{"formula": "silicon (100)-(2×1) with a single hydrogen on each dimer atom", "case": "etch step (*Si)2SiF2 + H2O(g) → (*Si)SiF2(OH) + *SiH (H2O breaking the Si-Si back bond; once the site has reacted with 1 HF), 1.18 nm² slab cell", "xc": "rev-vdW-DF2//r²SCAN+rVV10", "remark": "r2SCAN+rVV10 missed its lab check on barriers", "forward activation barrier starting from the adsorbed reactant [eV]": 1.21, "TS energy relative to separated reactants [eV]": 1.01, "backward reaction barrier [eV]": 1.74, "overall barrier (largest rise from any state to a later one) [eV]": 1.21}
{"formula": "methylated amorphous SiO2 with 2.8 Si-CH3/nm² and 1.4 OH/nm² (model of SiOCH)", "case": "reaction O-H* + butanal → O-(butanal·H)*, in-plane cell area 1.45 nm²", "xc": "rev-vdW-DF2//r²SCAN+rVV10", "remark": "r2SCAN+rVV10 missed its lab check on barriers; one patch of a glass that a learned potential made; the slab may have a lower form", "E_TS − E_IS, with the adsorbed state as initial state (IS) [eV]": 1.59, "TS energy relative to separated reactants [eV]": 0.79}